r²SCAN+rVV10 run on one Ne atom on free-standing pristine monolayer 1H-MoTe2, at the transition state for passing through finished: distance from the centre plane of the sheet = 1.00 Å, q_Bader(Ne) = -0.17 e, smallest separation between the guest neon and any molybdenum atom of the host sheet = 2.45 Å, smallest separation between the guest neon and any tellurium atom of the host sheet = 2.53 Å, rim widening, average in-plane displacement of the nearest Mo atoms away from the permeant = 0.19 Å, rim widening, average in-plane displacement of the nearest Te atoms away from the permeant = 0.37 Å
r²SCAN+rVV10 run on one Pb atom on free-standing monolayer h-BN with a four-atom hole (one N and its three neighbours) whose 6 rim atoms each carry one H, where it lands (remark: this method missed its lab check) finished: absolute out-of-plane displacement from the sheet mid-plane = 2.82 Å
r²SCAN+rVV10 run on single S atom on free-standing graphene, divacancy with 4 rim C → N substitutions, where the atom lands finished: distance from the centre plane of the sheet = 0.00 Å, q_Bader(S) = 0.77 e, magnetic moment on S within the projector augmented-wave sphere = 0.04 Bohr magnetons, smallest separation between the guest sulfur and any nitrogen atom of the host sheet = 1.96 Å, largest atomic shift in the 2D host lattice = 0.16 Å
r²SCAN+rVV10 run on one Cs atom on defect-free freestanding single-layer 1T-PtS2, as adsorbed (remark: this method missed its lab check) finished: absolute out-of-plane displacement from the sheet mid-plane = 4.06 Å
r²SCAN+rVV10 run on Ga adatom on a free-standing 1H-MoTe2 monolayer with a V_Te2 column vacancy (top and bottom Te of the same column missing), most stable binding configuration (remark: at its deepest site the atom has taken the place of one Mo, which it pushed off) finished: absolute out-of-plane displacement from the sheet mid-plane = 0.00 Å, q_Bader(Ga) = 0.10 e, μ_Ga (Hirshfeld) = 0.12 Bohr magnetons, net magnetic moment (spin) = 1 Bohr magnetons, shortest gallium–molybdenum distance = 2.60 Å